Computed values

formula	symmetry	case	method	remark	result
orthorhombic AuSi2	Pbca	-	hybrid DFT (HSE06)	-	computed bandgap energy 0.00 eV
rhombohedral InSbSe2	R3m	at the lattice parameters of InSbS2	HSEsol	-	computed bandgap energy 0.00 eV
MgZn2Cl6	C2/m	-0.75% biaxial strain in the (001) plane	rVV10	-	computed bandgap energy 3.89 eV
orthorhombic CaHF	Pmmn	-	vdW-DF-C09	-	directionally averaged hole effective mass (harmonic mean) 0.788 m_0
monoclinic C16H6S6	C2/c	under an applied pressure of 3 GPa	HSE06+D3(BJ)	-	computed E_g^dir 2.189 eV; directionally averaged hole effective mass (harmonic mean) 0.926 m_0
LuTaN2	P63/mmc	-	DFT (r2SCAN)	-	single-crystal elastic constant C33 551.5 GPa; single-crystal elastic constant C44 194.0 GPa; ν_H 0.216; polycrystalline longitudinal elastic wave velocity v_l 6.215 km/s; transverse acoustic velocity v_T in polycrystalline form 3.742 km/s; θ_D from the mean sound velocity 543.9 K
tetragonal Ba2CuInO3S	P4/nmm	+3% shear deformation between [110] and [001]	MN15	doubtful: the cells may differ in a second way, such as a distortion that only some of them made, so their differences needn't come from the stated change	computed bandgap energy 3.37 eV
hexagonal Ba5Mg6	P-6m2	-	DFT-PBEsol	-	formation enthalpy -0.05 eV per atom
triclinic Sc2GeSe4	P1	ordered P1 structure with 50% unlike-atom pairs	hybrid DFT (HSE06)	-	D_calc 4.661 g cm⁻³; avg. NN distance r_NN 2.647 Å; a-axis length 7.410 Å; b 7.597 Å; cell length c 7.828 Å
orthorhombic K2BaIrO5	Immm	(001) in-plane biaxial strain of +0.5%	MACE-MPA-0 (machine-learned potential)	-	cell volume per atom 16.9 Å³ per atom
WSnSSe2Te	P3m1	-	DFT (LDA)	-	computed bandgap energy 0.00 eV
tetragonal LaAg2Sn2	I4/mmm	-	DFT (r2SCAN)	-	D_calc 7.959 g cm⁻³; avg. NN distance r_NN 2.920 Å; a-axis length 4.565 Å; cell length c 11.86 Å; average distance from the Sn site to its 5 nearest neighbors 2.774 Å
HfRh4In2Si	P4/mmm	+2% biaxial strain in the (001) plane, other dimensions held	PET-OMat-S (machine-learned potential)	-	ΔE vs. the undeformed cell 13.92 meV atom⁻¹; avg. in-plane stress (+ = tension) 6.612 GPa
cubic PdF2	Fm-3m	-	vdW-DF2	-	DOS within ~0.2 eV of E_F 2.146 states/eV per atom; average Fermi velocity 1.425 10⁵ m/s; ΔE relative to the rutile structure 205.0 meV atom⁻¹
trigonal Sr3Sc2HfO9	P-3m1	-	DFT-PBEsol	-	cell volume per atom 13.7 Å³ per atom
triclinic C17H15NO4	P1	-	PBEsol+D3(BJ)	doubtful	directionally averaged hole effective mass (harmonic mean) 5.958 m_0
tetragonal Pd4Au5	I4/mmm	-	mBEEF	-	DOS within ~0.2 eV of E_F 0.529 states/eV per atom
triclinic C6H12Te2	P-1	-	HSE06+D3(BJ)	-	electron effective mass m* 2.73 m_0
CsLuZnF6	P312	-	DD-r²SCANH	-	computed bandgap energy 11.27 eV
La4Cu4O4SSe3	P4mm	+1.6% uniaxial strain along [110], other dimensions held	hybrid DFT (HSE06)	-	computed bandgap energy 2.71 eV
inverse Heusler Fe2CoSi	F-43m	(001) in-plane biaxial strain of +3%	PBEsol+DMFT	-	largest screened d-shell local moment in the paramagnetic phase 2.393 μB; largest instantaneous d-shell magnetic moment 2.643 μB
C5H4N2O3Se2	P-1	at 1.5 GPa	MGGAC	-	computed bandgap energy 2.51 eV
hexagonal Sr4PdCuZn2	P-6	-	DFT (r2SCAN)	-	formation enthalpy -0.31 eV per atom
rhombohedral RuCl2F6	R-3	-	rev-vdW-DF2	doubtful: the average over energy may be far from the value at the Fermi level itself, and can even change the other way	DOS within ~0.2 eV of E_F 0.755 states/eV per atom